First-principles data

* Hf4Ir3Cu (I4/mmm, No. 139): r²SCAN Cu quadrupolar coupling constant C_Q (absolute value) 10.3 MHz, maximum copper nuclear quadrupole resonance (NQR) frequency 5.17 MHz
* LaMg2Cu2 (I4/mmm, No. 139): r²SCAN Mg quadrupolar coupling constant C_Q (absolute value) 4.12 MHz, maximum magnesium nuclear quadrupole resonance (NQR) frequency 1.24 MHz, electric field gradient V_zz at Cu -4.29 ×10²¹ V/m², electric field gradient asymmetry η at the copper nucleus 0.00, Cu quadrupolar coupling constant C_Q (absolute value) 22.8 MHz, maximum copper nuclear quadrupole resonance (NQR) frequency 11.4 MHz
* Rb2ZnSbH (P21/m, No. 11): r2SCAN+rVV10 Sb quadrupolar coupling constant C_Q (absolute value) 153 MHz, maximum antimony nuclear quadrupole resonance (NQR) frequency 44.8 MHz, electric field gradient V_zz at H 0.62 ×10²¹ V/m², electric field gradient asymmetry η at the hydrogen nucleus 0.08, H quadrupolar coupling constant C_Q (absolute value) 0.043 MHz, maximum hydrogen nuclear quadrupole resonance (NQR) frequency 0.033 MHz
* Ba2CaPt4Bi3 (P-4m2, No. 115): r2SCAN+rVV10 Ca quadrupolar coupling constant C_Q (absolute value) 2.95 MHz, maximum calcium nuclear quadrupole resonance (NQR) frequency 0.633 MHz
* HfTi3In3 (P63/m, No. 176): r²SCAN Ti quadrupolar coupling constant C_Q (absolute value) 16.5 MHz, maximum titanium nuclear quadrupole resonance (NQR) frequency 3.39 MHz, electric field gradient V_zz at In 4.73 ×10²¹ V/m², electric field gradient asymmetry η at the indium nucleus 0.23, In quadrupolar coupling constant C_Q (absolute value) 88.3 MHz, maximum indium nuclear quadrupole resonance (NQR) frequency 14.7 MHz
* HfInBi2 (R-3m, No. 166): r2SCAN+rVV10 In quadrupolar coupling constant C_Q (absolute value) 209 MHz, maximum indium nuclear quadrupole resonance (NQR) frequency 34.8 MHz, electric field gradient V_zz at Bi -71.3 ×10²¹ V/m², electric field gradient asymmetry η at the bismuth nucleus 0.00, Bi quadrupolar coupling constant C_Q (absolute value) 728 MHz, maximum bismuth nuclear quadrupole resonance (NQR) frequency 121 MHz
* Mg14TiVO16 (Pmmm, No. 47): r2SCAN+U V quadrupolar coupling constant C_Q (absolute value) 1.35 MHz, maximum vanadium nuclear quadrupole resonance (NQR) frequency 0.278 MHz
* BaSr2Zn4 (Immm): r²SCAN Sr quadrupolar coupling constant C_Q (absolute value) 11.9 MHz, maximum strontium nuclear quadrupole resonance (NQR) frequency 1.99 MHz
* JDF-L1 (Na2TiSi4O11·2H2O): r²SCAN Ti quadrupolar coupling constant C_Q (absolute value) 15.0 MHz, maximum titanium nuclear quadrupole resonance (NQR) frequency 3.22 MHz, electric field gradient V_zz at H 3.62 ×10²¹ V/m², electric field gradient asymmetry η at the hydrogen nucleus 0.12, H quadrupolar coupling constant C_Q (absolute value) 0.251 MHz, maximum hydrogen nuclear quadrupole resonance (NQR) frequency 0.195 MHz
* Ba2CaGa2P4 (C2/m): r2SCAN+rVV10 Ca quadrupolar coupling constant C_Q (absolute value) 4.21 MHz, maximum calcium nuclear quadrupole resonance (NQR) frequency 0.903 MHz, electric field gradient V_zz at Ga -5.60 ×10²¹ V/m², electric field gradient asymmetry η at the gallium nucleus 0.53, Ga quadrupolar coupling constant C_Q (absolute value) 23.2 MHz, maximum gallium nuclear quadrupole resonance (NQR) frequency 12.1 MHz
* LiSbAt4 (C2/m, No. 12): r2SCAN+rVV10 Sb quadrupolar coupling constant C_Q (absolute value) 137 MHz, maximum antimony nuclear quadrupole resonance (NQR) frequency 41.0 MHz
* Ba2OF2 (Ibam, No. 72): r²SCAN O quadrupolar coupling constant C_Q (absolute value) 1.10 MHz, maximum oxygen nuclear quadrupole resonance (NQR) frequency 0.324 MHz, electric field gradient V_zz at F -0.31 ×10²¹ V/m², electric field gradient asymmetry η at the fluorine nucleus 0.52